Computed values

r²SCAN predicts that NiSi (nickel monosilicide) (space group Pnma) (MnP-type, b < a < c, uniaxial tension along [010], all other stress components relaxed) (remark: not well converged with the k-mesh, so an early peak may not be real) has a Cauchy stress at 12.5% tensile strain of 13.7 GPa, a Cauchy stress at 15% tensile strain of 15.1 GPa, a Cauchy stress at 15.8% tensile strain of 15.6 GPa, a Cauchy stress at 16.6% tensile strain of 15.8 GPa, a Cauchy stress at 17.5% tensile strain of 15.4 GPa and a Cauchy stress at 18.1% tensile strain of 15.1 GPa.

r²SCAN gives an ordered substitutional alloy with Ti occupying 1/16 of the Ge sites in Ge (germanium) (space group Fd-3m) (charge-neutral Ge<sub>15</sub>Ti cell with F-43m symmetry, under [111] uniaxial tensile stress, remaining stresses zero) a Cauchy stress at 1% tensile strain of 1.16 GPa, a Cauchy stress at 2.5% tensile strain of 2.80 GPa, a Cauchy stress at 5% tensile strain of 5.48 GPa, a Cauchy stress at 7.5% tensile strain of 7.83 GPa, a Cauchy stress at 10% tensile strain of 9.83 GPa and a Cauchy stress at 12.5% tensile strain of 11.3 GPa.

RPBE gives Ir (iridium) (space group Fm-3m) (uniaxial tension along [100] superimposed on a constant hydrostatic pressure of 4 GPa, other stress components relaxed, stress and strain relative to the hydrostatic state) (remark: past the first instability in r2SCAN) a Cauchy stress at 12.5% tensile strain of 41.1 GPa, a Cauchy stress at 15% tensile strain of 44.2 GPa, a Cauchy stress at 17.5% tensile strain of 46.3 GPa, a Cauchy stress at 20% tensile strain of 47.5 GPa, a Cauchy stress at 22.5% tensile strain of 48.0 GPa and a Cauchy stress at 25% tensile strain of 48.2 GPa.

r²SCAN gives W (tungsten) (space group Im-3m) (uniaxial tension along [100] superimposed on a constant hydrostatic tensile stress of 2 GPa, other stress components relaxed, stress and strain relative to the hydrostatic state) a Cauchy stress at 15% tensile strain of 32.0 GPa, a Cauchy stress at 17.5% tensile strain of 31.8 GPa and a Cauchy stress at 20% tensile strain of 29.4 GPa.